a Pca2_1 Hf0.5Zr0.5O2 (001) slab in vacuum (6 cation layers) (polar axis c, Hf and Zr in alternate planes, with 1 × (O²⁻ added on the positive face and O²⁻ taken off on the negative face) per 26 Å² cell, faces named by its polarization as cut) was studied in r2SCAN+rVV10 (remark: not checked against measurements; the film left that phase as it relaxed, and what it became depends on the search; rough, as the bare film leaves this phase), where its ΔE per added surface charge pair vs. the bare slab (ΔE < 0 is favorable) equals -0.440 eV.
Within PBEsol on r2SCAN+rVV10 geometries, a Pca2_1 HfO2 (001) slab in vacuum (8 cation layers) (polar axis c, with 1 × (F⁻ added on the positive face and O replaced by F on the negative face) per 26 Å² cell) (remark: not checked against measurements; rough, as the bare film leaves this phase) is found to have a reaction energy per pair of surface charges added to the bare film, consuming HF and releasing H2O (negative = favorable) of -1.048 eV.
a Pca2_1 ZrO2 (001) slab in vacuum (4 cation layers) (polar axis c, 1×2 cell, with 1 × (O²⁻ added on the positive face and O²⁻ taken off on the negative face) per 53 Å² cell) was studied in one-shot HSE06 on r2SCAN+rVV10 orbitals and geometries (remark: not checked against measurements; it may have no barrier to the lower form; rough, as the bare film leaves this phase; only metastable), where its ΔE per added surface charge pair vs. the bare slab (ΔE < 0 is favorable) equals 2.966 eV.
a free-standing (0001) film of 4 cation layers cut from hexagonal (P-3m1) La2O3 (indexed on a 3.9 × 3.9 × 6.1 Å cell, 2×2 cell, with 7 H2O taken up on each face per 53 Å² cell) was studied in PBEsol on r2SCAN+rVV10 geometries (remark: the same calculation in r2SCAN+rVV10 missed its lab check; the film left that phase as it relaxed, and what it became depends on the search; the phase may yet survive in DFT), where its ΔE_ads per H2O vs. the bare slab (exothermic if negative) equals -1.061 eV.